Simulation summary

formula, symmetry, case, functional, remark, result
baddeleyite (zirconium dioxide), -, "C_O-Sc_Zr complex, charge +1, spin 1, on the O site with 3 Zr at a mean 2.09 Å, about C1 symmetry, nucleus: Sc with 6 O at 2.03 to 2.22 Å and 1 C at 2.37 Å, part of the defect, 2.37 Å from the atom with the most spin", DD-PBE0 on HSE06 geometries, transition-metal guests' couplings missed their lab check, isotropic ⁴⁵Sc hyperfine coupling a -7.40 MHz; axial ⁴⁵Sc hyperfine coupling b (A∥ = a + 2b) 5.76 MHz
amorphous 4:1:1 indium-gallium-zinc oxide, -, "O atom (neighbours In at 2.08 Å (which has 6 O), In at 2.08 Å (6 O), In at 2.13 Å (5 O)), defect-free, quenched sample 5, 1 eV broadening, energy scale calibrated to ZnO's measured peak", r2SCAN with a full core hole, not checked against measurements; a learned potential made the glass, peak cross-section of the O K-edge absorption (1st of 2 peaks) 1.10 Mb; peak cross-section of the O K-edge absorption (2nd of 2 peaks) 0.83 Mb
Mo(PF₃)₆(gas) + O₂(gas) → Mo(solid) + 2 POF₃(gas) + 4 PF₃(gas), -, -, ωB97M-V with measured sublimation enthalpies, this method missed its lab check, reaction enthalpy at 298 K -3.55 eV
amorphous 3:1:1 indium-gallium-zinc oxide, -, "O atom (bonded to 3 In and 1 Ga; 3.48 Å from the defect) at an O vacancy (charge 0; the missing O was bonded to 4 In; nearest metals In at 1.8 Å, In at 2.1 Å, In at 2.4 Å, In at 2.6 Å and In at 3.8 Å)", HSE06 on r2SCAN geometries, "such values missed their lab check; a learned potential made the glass; the sign means little, as η is near 1", quadrupole coupling C_Q of ¹⁷O -1.88 MHz
surface-hydroxylated anatase TiO₂(001) (4.7 OH_t/nm²), -, "surface Ti atom (bonded to 6 O; 1.4 Å below the adsorbate-free surface's top heavy atom) beside reacted XeF2 (split into Xe (with no bond to the surface) and 2 × F (on Ti)), coverage 0.78 per nm²", HSE06 ΔSCF on r2SCAN+rVV10 geometries, "its lab check passed, but had no case like this; the real surface's full reconstruction is left out; its calibration, in a metal, may not carry over; other products may be lower; less sure for a transition metal in a compound", "core-level Ti 2p3/2 binding energy (from the vacuum level of the adsorbate-free surface, calibrated to one measured line) 463.51 eV"
cobalt (Co), Fm-3m, "in tension along [100], other stresses relaxed", DFT (r2SCAN), not checked against measurements; in PBEsol an instability sets in before the peak, engineering tensile strain at the peak stress 42.5 %
single Zn atom adsorbed on Zr(0001), -, -, DFT (PBEsol), the same calculation in r2SCAN+rVV10 missed its lab check on barriers, hopping diffusion barrier in the easiest direction 0.112 eV
AlN(10-10) passivated with one NH₂ group on every outermost Al and one H atom on every outermost N, -, "band of the bend of NH bonded to Al and Hf (mixed with the Al-N stretch of NH2 bonded to Al; the higher in wavenumber of 2 such; one mode per cell) at the reacting site after the step N-H* + N-Hf(NH2)3* → (N)2Hf(NH2)2* + NH3 (earlier: HfCl4 binds at N-H and loses Cl as HCl, then NH3 replaces the grafted group's Cl with NH2, releasing HCl (three times)), 0.9 nm² cell", r2SCAN+rVV10, the product may have lower forms, harmonic wavenumber 717 cm-1